First-principles data

Compound  Space group  Case  Functional  Remark  Maximum local spin moment [Bohr magnetons]
monoclinic LiFeAl$_{2}$O$_{6}$  C2/m, No. 12  -  r²SCAN+rVV10  not the ground state  2.559
triclinic MnAs$_{2}$F$_{12}$  P-1, No. 2  isolated sheet, 2-layer  HSEsol  -  4.471